When In1 Sc2 Se1 (R3m) (at the lattice parameters of Sc2InS) is calculated with optB86b-vdW, the density of states within about 0.2 eV of the Fermi energy is 0.641 states/eV per atom and the mean magnitude of the group velocity on the Fermi surface is 3.431 10⁵ m/s.
When N2 Y3 (R-3m) is calculated with r2SCAN+rVV10, the volume is 18.4 Å³ per atom.
When Ag2 F8 Rh1 Sr1 (I-4m2) is calculated with HSE06 hybrid DFT, the net spin moment is 0.08 μB/atom.
When TiNb2AlC2 (P63/mmc) is calculated with HISS, the elastic stiffness c33 is 378.7 GPa, the elastic stiffness c44 is 169.6 GPa, the Poisson's ratio from the Hill-averaged bulk and shear moduli is 0.214, the longitudinal acoustic velocity (polycrystalline average) is 8.374 km s⁻¹, the transverse elastic wave velocity in the polycrystal is 5.049 km s⁻¹ and the elastic Debye temperature θ_D is 711.3 K.
When Ca2 O2 Se2 Zr1 (I4/mmm) is calculated with mBEEF, the m_e* is 0.77 m0.
When Pb3 S4 Zn1 (Pmm2) is calculated with MS0, the m_e* is 0.25 m0.
When As4 Ta3 W1 (P-1) is calculated with TPSS (remark: doubtful: it includes the strain energy of another functional's geometry), the E − E(Cc ordering) is 2.603 meV per atom.
We ran HSEsol on Hf1 Ta1 (Pm-3m) and found that its calculated energy band gap is 0.00 eV.
When O6 Pd3 Zn1 (Cmmm) (uniaxial strain ∥ [010]: -1.5%, transverse dimensions constant) is calculated with HSE06 hybrid DFT, the calculated energy band gap is 1.19 eV.
When Ge2 O8 Si1 Sn1 (Pmmm) is calculated with HSE06 hybrid DFT, the calculated energy band gap is 3.56 eV.
When Au6 Fe2 Li1 (C2/m) is calculated with DFT (PBEsol), the density of states within about 0.2 eV of the Fermi energy is 0.744 states/eV per atom, the spin polarization around the Fermi energy is -64.52 % and the maximum atom-resolved spin moment is 3.042 Bohr magnetons.
When HgGa2Te2Se2 (P1) is calculated with PBEsol+D3, the m_e* is 0.09 m0.